Calculated properties

When P2 Ru2 Sc1 [I4/mmm, #139] is calculated with r2SCAN, the formation energy is -1.04 eV per atom.

When Mn1 P2 W1 [P63/mmc, #194] is calculated with PBEsol, the formation energy is -0.58 eV per atom.

When Au5 Mo1 [Cmmm, #65] is calculated with PET-OMat-S (machine-learned potential) (remark: not the ground state), the formation energy is 0.23 eV per atom.

We ran MACE-MPA-0 (machine-learned potential) on Cd1 Pb5 Se3 Te3 [P3m1, #156] and found that its formation energy is -0.47 eV per atom.

We ran rev-vdW-DF2 on C2 Se1 Sn1 Ti4 [P-6m2, #187] (remark: doubtful: it includes the strain energy of another functional's geometry) and found that its formation energy is -0.98 eV per atom.

When Al1 As1 P1 Sb1 [Cm, #8] is calculated with PET-OMat-S+D3(BJ) (machine-learned potential), the formation energy is -0.04 eV per atom.

We ran r2SCAN+D3(BJ) on Al1 Bi1 Br6 [R-3, #148] (remark: doubtful: it includes the strain energy of another functional's geometry) and found that its formation energy is -1.17 eV per atom.

We ran PBEsol on Cl6 Cr1 Rb1 V1 [P-31c, #163] and found that its formation energy is -1.39 eV per atom.